Simulation summary

r²SCAN run on 4H-SiC, Cl(C)-Ga(Si) associate, in its lowest form at each charge (remark: not checked against measurements) finished: lowest principal value of the elastic dipole (positive if it expands the crystal) (charge 0) = 16.6 eV, middle principal value of the elastic dipole (positive if it expands the crystal) (charge 0) = 22.3 eV, highest principal value of the elastic dipole (positive if it expands the crystal) (charge 0) = 27.3 eV
r²SCAN run on monoclinic HfO2 (space group P21/c), Sn on Hf's site next to Sr on Hf's site, in its lowest form at each charge (remark: not checked against measurements) finished: lowest principal value of the elastic dipole (positive if it expands the crystal) (charge -2, Fermi level at the valence band top) = 14.1 eV, middle principal value of the elastic dipole (positive if it expands the crystal) (charge -2, Fermi level at the valence band top) = 16.8 eV, highest principal value of the elastic dipole (positive if it expands the crystal) (charge -2, Fermi level at the valence band top) = 32.0 eV
HSE run on alpha-Al2O3 (space group R-3c), F(O)-Zn(Al) associate, in its lowest form at each charge (remark: the supercell may bias an open shell's anisotropy; not checked against measurements) finished: lowest principal value of the elastic dipole (positive if it expands the crystal) (charge +1, Fermi level at the valence band top) = 7.2 eV, middle principal value of the elastic dipole (positive if it expands the crystal) (charge +1, Fermi level at the valence band top) = 11.6 eV, highest principal value of the elastic dipole (positive if it expands the crystal) (charge +1, Fermi level at the valence band top) = 15.5 eV